Simulation summary

We ran DFT-HSE06 on NiSe2Zr (P3m1) and found that its calculated E_g (direct) is 0.94 eV. We ran DFT-HSE06 on NaSnP (R3m) and found that its calculated E_g (direct) is 1.90 eV. We ran DFT-HSE06 on S6Sb2SnTl2 (P-3) and found that its calculated E_g (direct) is 1.90 eV. When BiIO2Sr (Cmcm) is calculated with DFT-HSE06, the calculated E_g (direct) is 4.27 eV. When TaC2O4 (Cm) is calculated with r2SCAN+rVV10, the calculated E_g (direct) is 3.00 eV. We ran DFT-HSE06 on ClGaTe (Pnnm) and found that its calculated E_g (direct) is 2.97 eV. We ran DFT-HSE06 on Rb2Hg3S4 (Ibam) and found that its calculated E_g (direct) is 2.78 eV. We ran DFT-r2SCAN on LiCl (P42/mnm) and found that its calculated E_g (direct) is 6.61 eV. In the lab, LiCl (Fm-3m) shows a band gap of 9.5 eV (approximate, exciton absorption not clearly separated, optical absorption).